{"formula": "rutile-type tantalum dioxide", "case": "r2SCAN structure", "xc": "PBEsol + Boltzmann transport with a constant mean free path", "remark": "the same calculation in r2SCAN missed its lab check; the lattice has imaginary phonons at 295 K in one or more functionals; so anisotropic that a polycrystal's value can lie far from the mean", "ordinary low-field Hall coefficient RH for B ∥ a at 295 K (negative for electrons) [×10⁻¹⁰ m³/C]": -2.03, "low-field ordinary Hall coeff. (295 K, B ∥ c, n-type negative) [×10⁻¹⁰ m³/C]": -0.927, "orientation-averaged normal Hall coefficient at 295 K (low field, negative for n-type conduction) [×10⁻¹⁰ m³/C]": -1.66}
{"formula": "adsorbed Cl2 on bare Mo(110)", "case": "coverage 0.89 per nm², reacted: split into 2 × Cl (on Mo), 1 Cl-Cl bond opened", "xc": "r2SCAN+rVV10", "min. d(Cl–Mo), adsorbate Cl to surface Mo [Å]": 2.50}
{"formula": "NH2/NH-terminated a-Si3N4 (4.3 NH2 nm⁻², 4.3 NH nm⁻²)", "case": "S atom (in CH3O3S; bonded to 3 O and C) of reacted MeSO3H (split into CH3O3S (on Si) and H (on N)), coverage 0.86 per nm²", "xc": "PBEsol ΔSCF on r2SCAN+rVV10 geometries", "remark": "not checked against measurements; one small patch, and a learned potential made the glass; the surface is metastable, as it has a lower form; other products may be lower", "ΔBE(S 2p3/2) vs. S bonded to 3 O and C in CH3SO3H(g) [eV]": -1.72}
{"formula": "wurtzite AlN with Ga on 16.7% of the cation sites", "case": "stress-free, one quasi-random Al40Ga8N48 cell, single domain", "xc": "r2SCAN+rVV10", "remark": "not checked against measurements", "stiffness coefficient C11 [GPa]": 400, "stiffness coefficient C12 [GPa]": 140, "stiffness coefficient C13 [GPa]": 105, "stiffness coefficient C33 [GPa]": 394, "stiffness coefficient C44 [GPa]": 117}
{"formula": "bare Ru(0001) surface", "case": "band of the up-and-down vibration of H bonded to three Ru (one mode per cell) at the reacting site after the step NH3 → NH2* + H* (NH3 dissociates at a bond to H), 1.0 nm² cell", "xc": "rev-vdW-DF2", "remark": "not checked against measurements; the product may have lower forms", "integrated IR absorption intensity per cell, polarised along the surface normal [km/mol]": 0.1}
{"formula": "M-phase (P21/c) Hf0.5Zr0.5O2 (111) film with 5 layers of metal ions and vacuum on both sides", "case": "Hf and Zr in alternate planes, in-plane lattice relaxed, with areas as cut, bare", "xc": "r2SCAN+rVV10", "remark": "not checked against measurements", "⟨dM–O⟩ for surface μ_2-O [Å]": 1.99, "average Bader charge on surface O atoms bonded to 2 cations [e]": -1.25, "⟨dM–O⟩ for surface μ_3-O [Å]": 2.14, "average Bader charge on surface O atoms bonded to 3 cations [e]": -1.33, "⟨dM–O⟩ for surface μ_4-O [Å]": 2.20, "average Bader charge on surface O atoms bonded to 4 cations [e]": -1.35}
{"formula": "polar orthorhombic (Pca21) Hf0.5Zr0.5O2 with S on 3.12% of the anion sites", "case": "stress-free, one quasi-random Hf16Zr16O62S2 cell, uniform polarization reversal with the polar and spacer layers swapping roles", "xc": "r2SCAN", "remark": "the same calculation in r2SCAN+rVV10 missed its lab check; real films switch at far lower fields", "ideal coercive field from the steepest point of the switching energy profile, forward [MV/cm]": 12.6, "backward intrinsic coercive field (maximum-slope estimate from the switching path) [MV/cm]": 15.3}
{"formula": "H2O adsorbed on Si-terminated C49-TiSi2(021) (axes a < c < b)", "xc": "rev-vdW-DF2", "minimum bond length from adsorbed-species oxygen to surface titanium [Å]": 2.37, "length of the O–H bond in the adsorbed state [Å]": 0.98}
{"formula": "fluorinated monoclinic HfO2(-111), with 18.3 F per nm²", "xc": "HSE06//r2SCAN+rVV10", "remark": "the surface is metastable, as it has a lower form; a thin slab's edges, which may be those of its other face", "VBM vs. vacuum [eV]": -10.54, "vacuum-aligned conduction band minimum [eV]": -4.21}
{"formula": "[VO(O2)(OH)(H2O)3] in water", "case": "distorted pentagonal bipyramidal, singlet, ligand bound by 2 O; ligand, in any protonation state: peroxide", "xc": "B3LYP-D4/C-PCM with no outer waters", "V–ligand bond length (O donor) [Å]": 1.876, "V–O bond length for the oxo ligand [Å]": 1.583, "vanadium–hydroxide bond length [Å]": 1.898, "distance from V to the nearest coordinated water oxygen [Å]": 2.146, "length of the longest vanadium–water bond [Å]": 2.407}
{"formula": "bimolecular gas-phase O-transfer step from Co(CO)3 + N2O to CoO(CO)3 + N2", "xc": "PW6B95-D3(BJ)//ωB97X-D3(BJ)", "remark": "the same calculation in ωB97M-V missed its lab check on activation energies; spin-contaminated", "transition-state enthalpy at 298 K (relative to the separated reactants, doublet path, step 1 of 2) [kJ/mol]": 81.5}
{"formula": "α-quartz silicon dioxide", "case": "C–Mg complex (CSi–MgSi), charge -1, C1 symmetry, local vibrational mode: the 2nd highest of 2", "xc": "r2SCAN", "mode kinetic energy fraction on the defect C": 0.63, "fraction of the mode's kinetic energy on an O atom 1.32 Å from the defect's C (larger fraction of 2 such atoms)": 0.13, "KE(O)/KE(mode) for O at 1.32 Å from defect C (lower ratio of 2 such atoms)": 0.12, "tilt of the defect C atom's oscillation direction away from the c-axis [deg]": 51}
{"formula": "V_O in a-InGaZnO4 (cooling rate 270 K/ps)", "case": "mean over sites", "xc": "HISS", "remark": "a learned potential made the glass; not checked against measurements; in r2SCAN it would probably ionise first at most sites; a larger cell would probably lower r2SCAN's barrier at most sites", "Ea,min (single vacancy hop, q = 0) [eV]": 1.88}
{"formula": "polar orthorhombic (space group No. 29) HfO2 with Sn on 3.12% of cation sites and uncompensated V_O on 3.12% of the O sublattice", "case": "stress-free, one quasi-random Hf31SnO62 cell", "xc": "HSE06", "remark": "not checked against measurements", "a lattice parameter [Å]": 5.253, "b-axis lattice parameter [Å]": 5.028, "c-axis lattice parameter [Å]": 5.068}
{"formula": "gas-phase EI fragmentation pathway CF3NF2 + e⁻ → NF2CF2 + F⁺ + 2e⁻", "case": "parent molecule: pentafluoromethylamine", "xc": "PBE0-D3(BJ)//ωB97X-D3(BJ)", "thermochemical threshold at 0 K [eV]": 22.64}
{"formula": "rutile titania", "sg": "P4_2/mnm", "case": "missing O atom (VO), charge +1, spin 1/2, about Cs symmetry, nucleus: Ti with 5 O at 1.75 to 1.98 Å, 2.84 Å from the atom with the most spin", "xc": "HSE06", "remark": "hardly checked against measurements for such a metal; the defect's images may have set the spin's place; much of the isotropic part may be the PAW potential's error; its structure isn't quite that of the measured centre; the orbital term is left out, and may be large", "isotropic hyperfine parameter a for ⁴⁷Ti [MHz]": -2.35}
{"formula": "Al2O3 (aluminum oxide)", "case": "PKA on the O sublattice, corundum structure, bonded to 4 Al, 190-atom cell at 0 K, kicked along [0.96 -1 0.04 0.74], 29° from pointing at a bonded neighbour, on a line that passes 0.8 Å from the O atom 2.6 Å ahead", "xc": "r2SCAN molecular dynamics", "remark": "not checked against measurements", "stored energy of the relaxed damage for a recoil energy of 46.9 eV [eV]": 11.25, "stored energy of the relaxed damage for a recoil energy of 51.4 eV [eV]": 11.68}
{"formula": "cubic aluminum arsenide", "case": "substitutional Na impurity at the Al site (NaAl)", "xc": "HSE06", "r_min(Na–As), charge state q = +1 [Å]": 2.81, "off-centre displacement of the Na atom at charge +1 [Å]": 0.84, "r_min(Na–As), charge state q = 0 [Å]": 2.70, "off-centre displacement of the Na atom at charge 0 [Å]": 0.49, "r_min(Na–As), charge state q = -1 [Å]": 2.64, "off-centre displacement of the Na atom at charge -1 [Å]": 0.32}
{"formula": "reaction Mo(Cp)* → Mo(cyclo[CCHCHCHCH])* + H* on Si-terminated tetragonal MoSi2(112)", "xc": "r2SCAN+rVV10//rev-vdW-DF2", "remark": "this method puts whole depositions too far uphill", "reaction energy E_rxn, non-interacting separate adsorbates [eV]": 0.09}
{"formula": "bare Cu(111) surface", "case": "reaction HfCp(NMe2)3 → C11H22HfN3* + H* (by C-H scission; HfCp(NMe2)3 = (cyclopentadienyl)tris(dimethylamido)hafnium) at a full inhibitor layer of CF3COOH (bound by CF3COOH → C2O2F3* + ½ H2; 6.1 per nm²), less one molecule per cell,, 1.48 nm² cell, gas at 10 Pa", "xc": "transition-state theory on optB88-vdW//r2SCAN+rVV10", "remark": "not checked against measurements; an unconfirmed saddle; the inhibitors move aside, over an unknown barrier; with estimated vibrations", "log10 of the probability of reaction per gas-surface collision at 250 °C": -2.5}
{"formula": "wurtzite GaN(0001) film sandwiched between two Rh(111) electrodes under short-circuit boundary conditions", "case": "8 cation planes thick, fcc Rh strained to fit the film, abrupt single-domain model, at the interface that the polarization points away from", "xc": "r2SCAN+rVV10", "remark": "not checked against measurements", "interplanar distance from the film's interfacial cation layer to the nearest electrode plane [Å]": 2.64, "Δz_buckling (first electrode layer) [Å]": 0.13, "areal charge density σ of the nearer electrode half from Bader analysis [e/nm²]": 2.45, "⟨q_Bader⟩ of the film's outermost N atoms [e]": -1.42, "maximum N–cation rumpling at the film's termination (positive for N outward) [Å]": 0.63}
{"formula": "clean (110) surface of RuAl", "case": "surface Al atom (bonded to 6 Ru and 4 Al, and to Ru of the adsorbate; 0.3 Å below the adsorbate-free surface's top heavy atom) beside intact adsorbed (benzene)(1,3-cyclohexadiene)ruthenium, coverage 1.00 per nm²", "xc": "RPBE ΔSCF on r2SCAN+rVV10 geometries", "remark": "its lab check passed, but had no case like this; partly dissociated, with a bond stretched by over 18%; its calibration, in a metal, may not carry over; at best metastable, as a reacted form is lower", "aluminum 2p3/2 electron binding energy below the Fermi level after calibration against a single experimental peak [eV]": 71.57}
{"formula": "gaseous GeH2(vinyl)⁺", "case": "singlet, cation of: dihydrido(vinyl)germanium", "xc": "ωB97X-D3(BJ)", "net atomic charge of germanium in the Hirshfeld scheme [e]": 0.73, "Hirshfeld charge on each terminal H atom bonded to the central Ge [e]": 0.03, "total Hirshfeld charge on the vinyl (C2H3) moiety [e]": 0.21}
{"formula": "reaction Ti(N(CH3)2)2Cl* + Al(CH3)2Cl2* → Ti(N(CH3)2)2(CH3)Cl* + Al(CH3)Cl2* on Al-terminated γ-TiAl(110)", "xc": "RPBE//rev-vdW-DF2", "remark": "may include the slab's own magnetism; the program warned about an electronic state; close to its periodic image, so may depend on the cell's size; only an estimate, as no saddle converged", "activation barrier with respect to the separately adsorbed reactants [eV]": 1.83}
{"formula": "polar orthorhombic (space group No. 29) ZrO2 with Ge on 6.25% of cation sites and uncompensated V_O on 3.12% of the O sublattice", "case": "stress-free, one quasi-random Zr30Ge2O62 cell, uniform polarization reversal with oxygen crossing the cation planes, through Pbcm", "xc": "r2SCAN+rVV10", "mean distance moved by the anions relative to the cations [Å]": 0.764, "effective charge of an anion over its travel [e]": -2.06}
{"formula": "gas-phase reaction W(NtBu)2Cl2 → W(NtBu)2Cl + Cl", "xc": "ωB97M-V//PBE0-D3(BJ)", "bond dissociation enthalpy, ΔH_298 [kJ mol⁻¹]": 434.8, "free energy change ΔG for the reaction at 298 K, 1 bar [kJ mol⁻¹]": 388, "free energy change ΔG for the reaction at 500 K, 1 bar [kJ mol⁻¹]": 356, "free energy change ΔG for the reaction at 700 K, 1 bar [kJ mol⁻¹]": 324}
{"formula": "magnesium-doped tetragonal ZrO2 (space group P42/nmc) with Mg on 3.12% of its cation sites and compensating vacancies on 1.56% of its O sites", "case": "clamped to the polar phase's (001) plane at -1% biaxial strain, in its own lowest orientation, one quasi-random Zr31MgO63 cell", "xc": "LDA", "remark": "the same calculation in r2SCAN+rVV10 missed its lab check", "εr^S (static, mean)": 38.4, "zero-frequency out-of-plane permittivity, strain-clamped, with in-plane fourfold axis": 48.9, "smallest principal static relative permittivity, strain-clamped": 20.6, "second-largest principal static permittivity at constant strain": 45.0, "highest principal component of the static clamped-strain permittivity": 49.6}
{"formula": "substitutional Bi on the Cl site in freestanding BiOCl monolayer", "xc": "r2SCAN+rVV10+SOC", "remark": "such values missed their lab check", "acceptor ionization energy (0/−) [eV]": 1.95, "transition level ε(0/−) measured down from the CBM [eV]": 0.90, "charge-state transition energy E(0/-1) on the absolute vacuum scale [eV]": -5.79, "transition level ε(−/2−) measured from the VBM [eV]": 2.32, "transition level ε(−/2−) measured down from the CBM [eV]": 0.53, "charge-state transition energy E(-1/-2) on the absolute vacuum scale [eV]": -5.42}
{"formula": "unimolecular decomposition of InHF(g) to InH(g) and F(g)", "xc": "CCSD(T)//ωB97X-D3(BJ)", "remark": "not checked against measurements", "bond dissociation energy (BDE) at 0 K [eV]": 3.55}
{"formula": "wurtzite gallium(III) nitride", "sg": "P6_3mc", "case": "substitutional As impurity at the Ga site (AsGa), charge +1, spin 1/2, about C3v symmetry, nucleus: Ga with 4 N at 1.93 to 1.94 Å, 1.93 Å from the atom with the most spin, mean of 3 alike", "xc": "HSE06", "remark": "this charge is never the stable one; the isotropic part lacks core polarization", "⁶⁹Ga isotropic hyperfine coupling [MHz]": -35.4, "⁶⁹Ga anisotropic hyperfine parameter b (A∥ = a + 2b) [MHz]": 1.68}
{"formula": "AlN(10-10), with one NH2 on each top Al and one H on each top N, after adsorbing 1.1 HF per nm²", "case": "0.93 nm² cell", "xc": "r2SCAN+rVV10", "number of severed backbonds in the slab cell": 0.0}
{"formula": "amorphous Ga-Zn oxide (Ga:Zn = 1:2)", "case": "Zn atom (neighbours O at 1.85, 1.87 and 2.05 Å; H at 1.81 Å; nearest metal Zn at 2.91 Å; 1.81 Å from the defect) at interstitial H (charge 0; as H on metal; nearest metals Zn at 1.8 Å, Zn at 1.8 Å, Zn at 2.0 Å, Zn at 2.6 Å and Ga at 2.8 Å)", "xc": "LAK on r2SCAN geometries", "remark": "a learned potential made the glass; the structure isn't a minimum in HSE06; the isotropic part lacks core polarization; this form is never the stable one in HSE06", "isotropic ⁶⁷Zn hyperfine coupling constant [MHz]": -29.2, "smallest-magnitude principal value of the ⁶⁷Zn hyperfine tensor [MHz]": -18.5, "⁶⁷Zn hyperfine coupling Ayy (intermediate-magnitude principal value) [MHz]": -28.0, "largest-magnitude principal component of the zinc-67 hyperfine interaction [MHz]": -41.0}